Simulation summary

At the a learned potential (on structures that it relaxed and DFT didn't) level, YCu2Zn9 (space group I41/amd) (ion: Zn, by: vacancy, directions: 1) shows a migration barrier for Zn by vacancies along the easiest path, by a learned potential of 0.48 eV.